Simulation summary

r2SCAN+rVV10 + harmonic transition-state theory on rescaled r2SCAN geometries and vibrations gives migration of the C interstitial in hexagonal TaB₂ (P6/mmm, hexagonal) (fastest diffusion direction, in the (001) plane, p(CH₄) = p(H₂) = 1 bar, assuming a dilute solution and no compound formation) (remark: not checked against measurements; the real crystal is probably full of vacancies, unlike this ideal one) a log10 P (permeability in atoms/m/s, T = 100 °C) of -69.1, a log10 P (permeability in atoms/m/s, T = 400 °C) of -26.1 and a log10 P (permeability in atoms/m/s, T = 800 °C) of -5.9.
r2SCAN + harmonic transition-state theory predicts that migration of the F interstitial in hexagonal Ta₅N₆ (P6₃/mcm, hexagonal) (HF/H₂ atmosphere with 1 bar of each gas, along the fastest direction [001], extrapolated from the dilute regime assuming no compound forms) (remark: not checked against measurements; the real crystal is probably full of vacancies, unlike this ideal one; one saddle of the network is mostly a move of host atoms, with an assumed prefactor) has a log10 P (permeability in atoms/m/s, T = 100 °C) of -49.3, a log10 P (permeability in atoms/m/s, T = 400 °C) of -19.7 and a log10 P (permeability in atoms/m/s, T = 800 °C) of -5.9.
r2SCAN + harmonic transition-state theory gives migration of the N interstitial in cubic Ta (Im-3m, cubic) (P_N₂ = 1 bar, hypothetical dilute solution with compound formation suppressed) (remark: this method missed its lab check on diffusivities; beyond the dilute limit, so only a formal value) a log10 P (permeability in atoms/m/s, T = 100 °C) of 37.4, a log10 P (permeability in atoms/m/s, T = 400 °C) of 28.8 and a log10 P (permeability in atoms/m/s, T = 800 °C) of 24.9.
r2SCAN + harmonic transition-state theory gives Cl migration by the interstitial mechanism in TiSi2 (Cmcm) (on the way Cl takes a site of Si and pushes that atom out, in the fastest direction, along [001], under 1 bar of Cl2, as if the solution stayed dilute and no compound formed) (remark: not checked against measurements; one hop wasn't confirmed by a DFT saddle, so a barrier may be higher; reaching this path from the most stable site may cost more) a log10 P (permeability in atoms/m/s, T = 100 °C) of -75.9, a log10 P (permeability in atoms/m/s, T = 400 °C) of -34.1 and a log10 P (permeability in atoms/m/s, T = 800 °C) of -14.7.
RPBE + harmonic transition-state theory on rescaled r2SCAN geometries and vibrations predicts that I_i migration in Pd (Fm-3m, cubic) (under 1 bar of I2, as if the solution stayed dilute and no compound formed) (remark: not checked against measurements; run without spin, though r2SCAN would give the crystal moments; the small cell strains the interstitial, raising its energy; the small cell strains the saddle, raising its energy; one saddle of the network is mostly a move of host atoms, with an assumed prefactor) has a log10 P (permeability in atoms/m/s, T = 100 °C) of -44.7, a log10 P (permeability in atoms/m/s, T = 400 °C) of -16.5 and a log10 P (permeability in atoms/m/s, T = 800 °C) of -3.4.
PBEsol + harmonic transition-state theory on rescaled r2SCAN geometries and vibrations gives migration of the B interstitial in cubic Au (Fm-3m, cubic) (exposed to B₂H₆ and H₂ at 1 bar each, extrapolated from infinite dilution, ignoring compound formation) (remark: the same calculation in r2SCAN missed its lab check on diffusivities; beyond the dilute limit, so only a formal value) a log10 P (permeability in atoms/m/s, T = 800 °C) of 17.9.
RPBE + harmonic transition-state theory on rescaled r2SCAN geometries and vibrations gives migration of the H interstitial in tetragonal Ta₄N₃ (I4/mmm, tetragonal) (without tunneling correction, along the fastest diffusion direction, parallel to the (001) plane, p(H₂) = 1 bar, dilute-solution approximation, compound formation ignored) (remark: not checked against measurements) a log10 P (permeability in atoms/m/s, T = 100 °C) of -19.5, a log10 P (permeability in atoms/m/s, T = 400 °C) of -2.1 and a log10 P (permeability in atoms/m/s, T = 800 °C) of 6.1.
r2SCAN + harmonic transition-state theory gives F migration by the interstitial mechanism in RuO2 (P42/mnm) (in the fastest direction, along [001], under 1 bar of F2, as if the solution stayed dilute and no compound formed) (remark: not checked against measurements; run without spin, though r2SCAN would give the crystal moments; one saddle of the network is mostly a move of host atoms, with an assumed prefactor; an unconverged hop may be higher; a lower path may have been missed) a log10 P (permeability in atoms/m/s, T = 100 °C) of -8.3, a log10 P (permeability in atoms/m/s, T = 400 °C) of 3.4 and a log10 P (permeability in atoms/m/s, T = 800 °C) of 8.8.